First-principles data

According to HSE06 on r2SCAN geometries, a Zn atom (bonded to 4 O; 3.18 Å from the defect) at an O vacancy holding one H (charge -1; as H on metal; the missing O was bonded to 1 Ga and 2 Zn; nearest metals Ga at 1.6 Å, Zn at 2.4 Å, Zn at 2.8 Å, Zn at 3.3 Å and Ga at 3.3 Å) in low-density non-crystalline InGaZnO$_4$ (mass density 5.53 g/cm³) (remark: such values missed their lab check; a learned potential made the glass; metals trap two of the electrons, and in HSE06 such forms are almost never as stable as charge +1) has a nuclear quadrupole coupling constant C_Q of ⁶⁷Zn of -23.0 MHz.